Within HSE06, AgGa(SeO4)2 (space group C2/m) is found to have a calculated minimum direct band gap of 3.52 eV, a ρ of 4.51 g/cm^3 and a ΔE vs. competing phases of -4 meV atom⁻¹.

Within r2SCAN, Li3ScAs2 (space group P-3m1) is found to have a ΔH_f of -1.05 eV atom⁻¹.

Within HSE06+D3, 1T-tin disulfide is found to have an average volume per atom of 21.8 Å3/atom.

Within r2SCAN+rVV10, Dy(CN2)F (space group Cmcm) (remark: 4f moments left out) is found to have a net spin moment of 0.00 Bohr magnetons per atom.

Within r2SCAN, HfCd (space group P4/nmm) is found to have an average volume per atom of 21.3 Å3/atom.

a (211)-oriented ordered Mg0.25Zn0.75Te surface (space group P-43m) was studied in r2SCAN+rVV10, where its surface energy equals 0.60 J/m².

Within HSE06, ordered InSb0.25P0.75 (space group P-43m) is found to have a calculated minimum direct band gap of 0.67 eV and a calculated E_g^SOC of 0.56 eV.

Within r2SCANh, of the electrons alone, at long wavelengths, orthorhombic zinc tantalate is found to have a n_max − n_min of 0.058 and a refractive index n of 2.181.

Within r2SCAN+rVV10, defect chalcopyrite CdAl2Se4 (space group I-4) is found to have a ρ of 4.48 g/cm^3, a ΔE vs. competing phases of -21 meV atom⁻¹ and an E_coh of 3.76 eV atom⁻¹. Measurements on it find a density of 4.54 g/cm³ (tetragonal, chalcopyrite type, calculated from X-ray cell).

TlCa4O5 (space group I4/m) was studied in r2SCAN+rVV10, where its net spin moment equals 0.00 Bohr magnetons per atom.

Within r2SCAN+rVV10, In2TeS4 (space group I4/m) is found to have a ρ of 4.51 g/cm^3, a ΔE vs. competing phases of 48 meV atom⁻¹ and an E_coh of 3.38 eV atom⁻¹.

Within r2SCAN, the (20-1) surface of Sr2CoNiGe2N (space group Cm) is found to have a surface energy of 0.61 J/m².